Crystal; Space group; System; measured; Theory; Remark; Result
Nb2HfCN2; I4/mmm; -; -; PBE; -; near-Fermi-level density of states (DOS, window half-width ≈ 0.4 eV) 0.426 states/eV per atom
rhombohedral Bi2FeRuO6; R3; superlattice with 2/2 periodicity; -; PBEsol; doubtful: the average over energy may be far from the value at the Fermi level itself, and can even change the other way; near-Fermi-level density of states (DOS, window half-width ≈ 0.4 eV) 0.630 states/eV per atom
silver; -; -; plasma energy 9.2 eV (Drude plasma energy); PBE; -; "near-Fermi-level density of states (DOS, window half-width ≈ 0.4 eV) 0.272 states/eV per atom; direction-averaged Drude plasma frequency 8.988 eV; ⟨ρλ⟩ (orientational average) 8.667 10⁻¹⁶ Ω m²"
rhombohedral HfSnH4; R-3m; -; -; r2SCAN; -; near-Fermi-level density of states (DOS, window half-width ≈ 0.4 eV) 0.226 states/eV per atom
CeCu2SiGe; I4mm; -; -; PBE; -; "near-Fermi-level density of states (DOS, window half-width ≈ 0.4 eV) 1.161 states/eV per atom; spin polarization around the Fermi energy 45.17 %; maximum local spin moment 0.435 μB"
ZrAlFe4; Pmma; 2 + 2 superlattice; -; PBE; -; "near-Fermi-level density of states (DOS, window half-width ≈ 0.4 eV) 0.752 states/eV per atom; spin polarization around the Fermi energy -4.67 %; maximum local spin moment 1.907 μB"
SnPbP2; P2/m; 1 + 1 superlattice; -; LDA; -; near-Fermi-level density of states (DOS, window half-width ≈ 0.4 eV) 0.185 states/eV per atom
trigonal Zr2S2SeTe; P3m1; -; -; PBE+D3(BJ); doubtful; near-Fermi-level density of states (DOS, window half-width ≈ 0.4 eV) 0.197 states/eV per atom
tetragonal NiAuMgZn; P4/mmm; superlattice with 2/2 periodicity; -; LDA; -; near-Fermi-level density of states (DOS, window half-width ≈ 0.4 eV) 0.419 states/eV per atom
hexagonal MoTaS4; P-6m2; -; -; r2SCAN+rVV10; -; near-Fermi-level density of states (DOS, window half-width ≈ 0.4 eV) 0.314 states/eV per atom
monoclinic Hf2Zr2CN3; Cm; superlattice with 4/4 periodicity; -; vdW-DF-cx; -; near-Fermi-level density of states (DOS, window half-width ≈ 0.4 eV) 0.270 states/eV per atom
hexagonal TiAu; P-6m2; superlattice with 3/3 periodicity; -; PBE; -; near-Fermi-level density of states (DOS, window half-width ≈ 0.4 eV) 0.875 states/eV per atom
trigonal copper gallium oxide; P3m1; -; -; PBE; doubtful; near-Fermi-level density of states (DOS, window half-width ≈ 0.4 eV) 0.339 states/eV per atom
trigonal copper indium oxide; P3m1; -; -; LAK; -; near-Fermi-level density of states (DOS, window half-width ≈ 0.4 eV) 0.346 states/eV per atom
HfTiN2; P-6m2; -; -; PW91; -; near-Fermi-level density of states (DOS, window half-width ≈ 0.4 eV) 0.262 states/eV per atom
hexagonal HfWN2; P-6m2; -; -; revPBE; -; near-Fermi-level density of states (DOS, window half-width ≈ 0.4 eV) 0.190 states/eV per atom
monoclinic Ni3Sn2Bi2; Cm; -; -; LDA; -; near-Fermi-level density of states (DOS, window half-width ≈ 0.4 eV) 0.473 states/eV per atom
trigonal CrMoN2; P3m1; superlattice with 2/2 periodicity; -; vdW-DF; -; near-Fermi-level density of states (DOS, window half-width ≈ 0.4 eV) 0.538 states/eV per atom
hexagonal Ni2SnBi; P-6m2; superlattice with 1/1 periodicity; -; PBEsol; -; "near-Fermi-level density of states (DOS, window half-width ≈ 0.4 eV) 0.525 states/eV per atom; Voigt–Reuss–Hill shear modulus 51.24 GPa; Hill-averaged Young's modulus 134.1 GPa; Γ-point frequency of the computational cell's topmost phonon branch 250.3 cm-1; polycrystalline Poisson's ratio ν (Hill average) 0.308; longitudinal acoustic velocity (polycrystalline average) 4.211 km s⁻¹"
orthorhombic FePtNi2; Pmm2; -; -; PBEsol; -; "near-Fermi-level density of states (DOS, window half-width ≈ 0.4 eV) 0.964 states/eV per atom; spin polarization around the Fermi energy -52.53 %; maximum local spin moment 2.977 μB"
TiNbRu4Al2; P4/mmm; 2 + 2 superlattice; -; PW91; doubtful: the k-mesh, or the interpolation on it, may be too coarse; near-Fermi-level density of states (DOS, window half-width ≈ 0.4 eV) 0.452 states/eV per atom
tetragonal Ti2CuRuNi2Al2; P4mm; superlattice with 2/2 periodicity; -; LDA; -; "near-Fermi-level density of states (DOS, window half-width ≈ 0.4 eV) 0.637 states/eV per atom; maximum local spin moment 0.001 μB"
monoclinic TaNb2N3; Cm; -; -; PBE; -; near-Fermi-level density of states (DOS, window half-width ≈ 0.4 eV) 0.105 states/eV per atom
monoclinic TiPdPtNiSi4; Pm; superlattice with 2/2 periodicity; -; PBE; doubtful: the average over energy may be far from the value at the Fermi level itself, and can even change the other way; near-Fermi-level density of states (DOS, window half-width ≈ 0.4 eV) 0.562 states/eV per atom